DFT results

formula	space group	theory	result
LaBS$_3$	P2$_1$/m, No. 11	r2SCAN meta-GGA	hole mass (along b) 0.43 m_e; hole mass (at 3° from a) 0.50 m_e; hole mass (at 3° from the normal to the ab plane) 2.6 m_e
SrHgBe$_2$F$_8$	C2/m, No. 12	r2SCAN meta-GGA	hole mass (along b) 7.7 m_e; hole mass (normal to the bc plane) 8.6 m_e